First-principles data

r²SCAN gives Sc2PtAuGa4 (Amm2, orthorhombic) a bulk modulus of 123 GPa.

r²SCAN predicts that RbNaPtP2 (Cmcm, orthorhombic) has a bulk modulus of 31 GPa.

r²SCAN predicts that Sr3Ir4Ga2 (C2/m, monoclinic) has a bulk modulus of 91 GPa.

r²SCAN gives PdAg4Au5 (P4/mmm, tetragonal) a bulk modulus of 134 GPa.

r²SCAN predicts that Y2SiS (I41/amd, tetragonal) has a bulk modulus of 79 GPa.

r²SCAN gives Rh3Cu (C2/m, monoclinic) a bulk modulus of 247 GPa.

r²SCAN predicts that YAu3Al3 (P21/m, monoclinic) has a bulk modulus of 108 GPa.

r²SCAN predicts that Y2CoNi3P4 (P-4m2, tetragonal) has a bulk modulus of 153 GPa.

r2SCAN+rVV10 predicts that Ag2PtF6 (R-3, rhombohedral) has a bulk modulus of 43 GPa.

r2SCAN+rVV10 predicts that Cs4Ge(P2S6)2 (C2/c, monoclinic) has a bulk modulus of 13 GPa.

r²SCAN gives ZrCu4Ga (F-43m, cubic) a bulk modulus of 146 GPa.

r²SCAN gives BaB2S6 (Cmce, orthorhombic) a bulk modulus of 32 GPa.